According to HISS, a Ga vacancy near the interface of SiO$_2$ on the polar faces of GaN (1.2 Å into GaN from interface 2, N-face GaN (000$\bar{1}$) / SiO$_2$, 4-fold N coordination) (remark: one site in one model; a metastable level in HSE06; the defect moves or rebonds away from this site; the same calculation in HSE06 missed its lab check) has a defect transition level (-1/-2) above E$_V$ of GaN of 2.16 eV.

According to r²SCAN, an N vacancy near the interface of HfO2 on GaN(0001) (1.5 Å into the GaN from interface 1, the Ga face, (0001), of GaN against HfO2) (remark: one site in one model; a metastable level in HSE06; the same calculation in HSE06 missed its lab check) has a defect transition level (0/-1) above E$_V$ of GaN of 2.07 eV.

According to r²SCAN, vacant Ga site near the interface of pseudomorphic Al$_{0.5}$Ga$_{0.5}$N on GaN(0001) (d = 6.2 Å from interface 1 into GaN, (0001) Ga-face of GaN abutting Al$_{0.5}$Ga$_{0.5}$N, NN: 4 N) (remark: one site in one model; one charge is only metastable; the defect moves or rebonds away from this site; a broken-symmetry spin state; the same calculation in HSE06 missed its lab check) has a defect transition level (+2/+1) above E$_V$ of GaN of -0.05 eV.

At the r²SCAN level, N on O's site near the interface of Al2O3 on GaN(0001) (1.1 Å into the amorphous Al2O3 from interface 1, the Ga face, (0001), of GaN against Al2O3, at a site bonded to 2 Al + 1 Ga) (remark: one site in one model; a metastable level in HSE06; the glass itself may hold the carrier; includes a wider rearrangement of the stack; its depth differs with its charge; the same calculation in HSE06 missed its lab check) shows a defect transition level (+2/+1) above E$_V$ of GaN of 0.30 eV.

At the HSE06 level, V_Ga + 2 H near the Al$_2$SiO$_5$/GaN(0001) interface (Al$_2$SiO$_5$/GaN interface 1, gallium-polar (0001) orientation of the GaN, 3.5 Å into the GaN) (remark: one site in one model; a metastable level; a broken-symmetry spin state; this method missed its lab check) shows a defect transition level (+1/0) above E$_V$ of GaN of 0.58 eV.

According to HSE06, (V_N + H) near the interface of polar-oriented GaN with overlying Si$_3$N$_4$ (Si$_3$N$_4$/GaN interface 2, nitrogen-polar (000$\bar{1}$) orientation of the GaN, 6.0 Å into the GaN) (remark: one site in one model; one charge is only metastable; this method missed its lab check) has a defect transition level (0/-1) above E$_V$ of GaN of 3.70 eV.

According to TASK, vacant Ga site near the interface of pseudomorphic Al$_{0.25}$Ga$_{0.75}$N on GaN(0001) (4.2 Å into GaN from interface 2, N-face GaN (000$\bar{1}$) / Al$_{0.25}$Ga$_{0.75}$N, 4-fold N coordination) (remark: one site in one model; a metastable level in HSE06; the defect moves or rebonds away from this site; includes a wider rearrangement of the stack; the same calculation in HSE06 missed its lab check) has a defect transition level (+3/+2) above E$_V$ of GaN of 0.62 eV.